Simulation summary

Formula & System & Method & Shortest P-Mo distance [Å] & Bader charge of the P solute [e] & Expansion normal to the boundary, relative to the clean one [Å] \\
\hline
P impurity in the Σ19 (116)[1-10] symmetric tilt boundary of bcc molybdenum & substituting for Mo, 3.27 solute atoms per nm² & DFT-r2SCAN & 2.47 & -1.18 & -0.30 \\